Ge (germanium), Va_Ge–B_Ge complex, at the measured lattice, charge 0, spin 1/2, about Cs symmetry, nucleus: Ge with 4 Ge at 2.45 to 2.46 Å, 4.09 Å from the atom with the most spin | HSE06 (remark: sensitive to the k-mesh) | ∫(ρ↑ − ρ↓) dV over the atom's Voronoi cell 0.036 electrons | s-orbital spin population in the atom's PAW sphere 0.004 electrons | p-orbital spin population in the atom's PAW sphere 0.018 electrons | d-projected spin magnetization within the atom's PAW sphere 0.001 electrons
a-ZrO2 on a-Al2O3, O atom (bonded to 2 Al at 1.79 to 1.86 Å and 1 Zr at 2.06 Å; 2.9 Å from the defect's centre; 1.0 Å into the amorphous Al2O3 from the interface) at interstitial H (charge +1; at the interface) in a stack | PBEsol ΔSCF on HSE06 geometries (remark: atoms' shifts narrowly missed their lab check; one small model of the interface; includes this model's interface dipole) | O 1s binding energy shift relative to the average inside the defect-free amorphous ZrO2 1.00 eV | O 1s core-level shift in the initial-state approximation, relative to the average for atoms inside the amorphous ZrO2 in the absence of the defect 0.25 eV | O 1s binding energy shift arising from final-state effects, relative to the average line inside the amorphous ZrO2 in the absence of the defect 0.75 eV
Al(CH3)3 adsorbed on CH3-precovered Mo(110) with 7.1 CH3 per nm², lateral cell area: 1.12 nm² | rev-vdW-DF2 (remark: this method missed its lab check on clean surfaces) | binding energy to the surface (negative if bound) -0.56 eV
the aqueous cleavage of the Si-N bond of Si(NH2)F2-NH2 (a cluster model of silicon nitride) by acid hydrolysis with H3O⁺, 3 further explicit waters, etchant at 1 mol/L, associative path | PBE0-D3(BJ)/SMD//B3LYP-D4 (remark: this method missed its lab check; the change with temperature is unreliable; another path, with a much lower barrier, may be taken instead; ωB97M-V's Si-N barriers are far below those from measured etch rates) | log₁₀(k_TST/s⁻¹) per bond (80 °C, [etchant] = 1 M) 4.1 | log₁₀(k_TST/s⁻¹) per bond (160 °C, [etchant] = 1 M) 5.8
cyclo[CH(SiCl3)CHCHCHCH]* on Ru/Si-terminated CsCl-type RuSi(110) | r²SCAN+rVV10//rev-vdW-DF2 (remark: the same calculation in rev-vdW-DF2 missed its lab check on binding energies) | harmonic Gibbs free energy of adsorption at 10 Pa and 200 °C -0.04 eV | harmonic Gibbs free energy of adsorption at 10 Pa and 300 °C 0.26 eV | harmonic Gibbs free energy of adsorption at 10 Pa and 400 °C 0.56 eV
atomic I adsorbed on α-cristobalite SiO2(101) with 4.9 single silanols per nm², coverage 0.61 per nm² | RPBE-D3//r²SCAN+rVV10 (remark: the same calculation in r2SCAN+rVV10 missed its lab check) | ΔE_ads (negative means binding) -0.29 eV | ΔE_ads relative to ½ I2(g) 0.70 eV
amorphous Ga-Zn oxide (Ga:Zn = 1:5), O atom (bonded to 1 Ga and 3 Zn; 3.18 Å from the defect) at an O vacancy holding one H (charge -1; as H on metal; the missing O was bonded to 4 Zn; nearest metals Zn at 1.8 Å, Zn at 1.8 Å, Zn at 2.2 Å, Zn at 2.7 Å and Zn at 3.3 Å) | LAK on r²SCAN geometries (remark: such values missed their lab check; a learned potential made the glass; metals trap two of the electrons, and in HSE06 such forms are almost never as stable as charge +1) | ¹⁷O C_Q 3.21 MHz
amorphous oxide of In and Ga in the atomic ratio 3:1, In atom (bonded to 6 O; to 5 O without the defect; 2.64 Å from the defect) at an O vacancy (charge +2; the missing O was bonded to 3 In; nearest metals In at 2.3 Å, In at 2.5 Å, In at 2.6 Å, In at 2.6 Å and Ga at 3.5 Å) | r²SCAN (remark: not checked against measurements; a learned potential made the glass; without the cell's charged background, about 0.2 eV higher per unit of positive charge; with the core hole its sign may differ) | initial-state contribution to the In 1s binding energy shift from the average over In atoms in the defect-free film -0.18 eV | In 1s binding energy shift in the initial-state approximation, relative to the same atom without the defect -0.19 eV